When rock-salt gallium phosphide is calculated with r2SCAN, the theoretical electronic band gap is 0.00 eV. Measurements on GaP (phase not stated) find a band gap of 2.24 eV (indirect, approximate). When C15 CaNi₂ (space group Fd3̄m) is calculated with the RPA on formation and cohesion (on r²SCAN's orbitals), the RPA energy of formation ΔEf is -0.10 eV atom⁻¹ and the RPA atomization energy per atom is 3.46 eV atom⁻¹. We ran r²SCAN+rVV10 on Pb₇Bi₄Se₁₃ (space group C2/m) and found that its G-modulus is 21 GPa and its Young's modulus is 55 GPa. We ran r2SCAN on TiCuSn (space group P63mc) and found that its enthalpy of formation is -0.24 eV atom⁻¹. We ran r2SCAN on MnNiSi₂ (space group P2₁) and found that its atomic volume is 11.3 Å^3/atom. When Fe₃Ni₄Al (space group I4/mmm) is calculated with r2SCAN, the theoretical density is 7.82 g/cm³, the E_hull (compound itself excluded from the hull) is 39 meV/atom, the E_coh per atom is 4.74 eV atom⁻¹ and the electronic DOS g(EF) is 0.47 per eV per atom. When CaAg₂Se₂ (space group P3̄m1) is calculated with r2SCAN, the theoretical density is 5.94 g/cm³, the E_hull (compound itself excluded from the hull) is 14 meV/atom and the E_coh per atom is 3.57 eV atom⁻¹. We ran r2SCAN on the (51-1) surface of Fe8Co2Ga (space group C2/m) and found that its electron work function is 4.82 eV. We ran r2SCAN on bismuth platinate (space group Fd3̄m) and found that its theoretical density is 10.79 g/cm³, its E_hull (compound itself excluded from the hull) is 11 meV/atom and its E_coh per atom is 4.23 eV atom⁻¹. When Ba₃InAs₃ (space group Pnma) is calculated with r²SCAN+rVV10, the G-modulus is 20 GPa and the Young's modulus is 50 GPa. When LiSrN (space group P4₂/mmc) is calculated with HSE06, the theoretical smallest direct gap is 1.74 eV and the theoretical fundamental gap including spin–orbit effects is 1.14 eV. When VTe₅ (space group Cmcm) is calculated with r2SCAN, the site magnetic moment (max.) is 1.65 μB, the magnetization is 0.00 T, the unsigned degree of spin polarisation at EF is 0.00 % and the energy of the lowest non-ferromagnetic order relative to the ferromagnetic state is -11 meV per magnetic atom. When Hg₃Ga₂S₆ (space group R3) is calculated with HSE06, the theoretical smallest direct gap is 1.75 eV. When Fe₂TcAl (space group Fm3̄m) is calculated with r²SCAN with spin-orbit coupling, self-consistent, the MCA constant K from self-consistent r2SCAN calculations is 0.96 MJ/m³ and the magnetocrystalline anisotropy energy per magnetic site in r2SCAN with self-consistent spin-orbit coupling is 0.154 meV. We ran r2SCAN on VNi15Al4 (space group P4/mmm) and found that its G-modulus is 107 GPa and its Young's modulus is 274 GPa. When orthorhombic perovskite calcium ruthenium trioxide is calculated with r²SCAN+DMFT at 600 K, the magnetic-ion share of the DMFT DOS at the gap edge where that share is smaller (0 if gapless or if a wide band sets the gap) is 0.00 %. When YCoC (space group P4₂/mmc) is calculated with r2SCAN (remark: not an altermagnet), the spin polarisation of the current along its most favourable direction is 0.00 %, the maximal altermagnetic spin-splitting energy is 0.00 eV and the mean altermagnetic spin-splitting energy ⟨ΔE⟩ is 0.000 eV. We ran r²SCAN+rVV10 on CoTaTe₂ (space group P2₁/c) and found that its bulk modulus B is 41 GPa. When ordered AgIn₀.₅Ga₀.₅Te₂ (space group I4̄) is calculated with r²SCAN+rVV10, the bulk modulus B is 47 GPa. We ran r2SCAN on Zr2IrAl3 (space group P63/mmc) and found that its site magnetic moment (max.) is 0.38 μB, its magnetization is 0.16 T, its unsigned degree of spin polarisation at EF is 31 % and its energy of the lowest non-ferromagnetic order relative to the ferromagnetic state is 16 meV per magnetic atom. When GdCoGa₂ (space group Cmmm) is calculated with r2SCAN, the theoretical density is 8.10 g/cm³, the E_hull (compound itself excluded from the hull) is 49 meV/atom, the E_coh per atom is 4.11 eV atom⁻¹ and the electronic DOS g(EF) is 0.56 per eV per atom. When Ag₃NiF₆ (space group P2₁/c) is calculated with r²SCANh, the site magnetic moment (max.) is 1.67 μB, the magnetization is 0.09 T and the energy of the lowest non-ferromagnetic order relative to the ferromagnetic state is 0.0 meV per magnetic atom. When Ag3FeV2O8 (space group C2/c) is calculated with r²SCAN+U, the bulk modulus B is 94 GPa. We ran RPBE on Ti2SiN (space group P63/mmc) (compare: mixture) and found that its RPBE equilibrium volume is 12.62 Å^3/atom and its energy of formation E_f at the RPBE level is -1.101 eV atom⁻¹. When Ba2ZnSi2O7 (space group C2/c) is calculated with G0W0@r²SCAN, the theoretical Eg,dir − Eg (G0W0, no excitonic effects) is 0.17 eV. When Co₉Si₄B₂ (space group I4̄2m) is calculated with r2SCAN, the theoretical density is 7.39 g/cm³, the E_hull (compound itself excluded from the hull) is -4 meV/atom, the E_coh per atom is 5.25 eV atom⁻¹ and the electronic DOS g(EF) is 0.28 per eV per atom. We ran r2SCAN on HfTi₂C₃ (space group Immm) and found that its atomic volume is 11.0 Å^3/atom. We ran PBEsol+DMFT at 600 K with a fixed double counting on Os₃Rh (space group P6̄m2) and found that its magnetic-ion share of the DMFT DOS at the gap edge where that share is smaller (0 if gapless or if a wide band sets the gap) is 0.00 %. When ordered CdTe₀.₂₅Se₀.₇₅ (space group Pmm2) is calculated with the RPA on formation and cohesion (on r²SCAN's orbitals), the RPA atomization energy per atom is 2.35 eV atom⁻¹ and the RPA energy of formation ΔEf is -0.68 eV atom⁻¹. We ran r2SCAN on Sr3Ni2O5 (space group Immm) and found that its G-modulus is 76 GPa and its Young's modulus is 188 GPa. When PrMn₂Si₂B (space group P4/mmm) is calculated with r2SCAN, the theoretical density is 5.74 g/cm³, the E_hull (compound itself excluded from the hull) is 97 meV/atom and the electronic DOS g(EF) is 0.31 per eV per atom. We ran r2SCAN on LaScSi (space group I4/mmm) and found that its atomic volume is 25.7 Å^3/atom.